Simulation summary

* BiLa<sub>3</sub>O<sub>7</sub> (#63), temperature: 900, bands: hse06, carriers: electrons, doping: 19: strained cells' stresses (r²SCAN) longitudinal modulus, as AMSET was given it 203 GPa
* GaCdBaCsTe<sub>4</sub> (#15): hybrid DFT (HSE06) formation energy -1.02 eV per atom
* Br3Cl3INb2TaTe (Cm): r²SCAN+rVV10 bulk modulus 26 GPa
* V<sub>2</sub>O<sub>5</sub> (#12): r²SCAN+rVV10 shear modulus 30 GPa, Young's modulus 77 GPa
* Bi<sub>3</sub>In<sub>4</sub>(171) surface (#63): r²SCAN+rVV10 (remark: perhaps lowered by a distortion) surface energy 0.50 J/m²
* Bi<sub>4</sub>Au<sub>3</sub>Y<sub>3</sub> (#220): r²SCAN+rVV10 density 11.05 g/cm³, energy above competing phases -8 meV/atom, cohesive energy 4.23 eV/atom
* Ge3Te2O12 (R-3): DFT (r2SCAN) magnetic moment 0.00 μB per atom
* PtIr<sub>2</sub>TaY<sub>2</sub>Sb<sub>3</sub> (#119): DFT (r2SCAN) volume 22.1 Å³ per atom
* CuCs<sub>3</sub>O<sub>3</sub> (#14): r²SCAN+U formation energy -1.15 eV per atom
* MoTa<sub>2</sub>SnSe<sub>3</sub>S<sub>3</sub> (#173): HSEsol calculated band gap 1.05 eV
* BeZn<sub>2</sub>HgSe<sub>4</sub>(102) surface (#121): r²SCAN+rVV10 surface energy 0.51 J/m²
* Zr<sub>2</sub>B<sub>2</sub>C (#194): DFT (r2SCAN) phonon-limited resistivity at 300 K along the best direction in r2SCAN 7.72 μΩ cm, ratio of the highest to the lowest resistivity by direction in r2SCAN 1.43, phonon-limited resistivity at 77 K by Ziman's formula in r2SCAN 0.48 μΩ cm, rise of the phonon-limited resistivity with temperature at 300 K in r2SCAN 0.517 % per K, Drude lifetime of the electrons at 300 K in r2SCAN 37.0 fs, plasma energy in r2SCAN 3.70 eV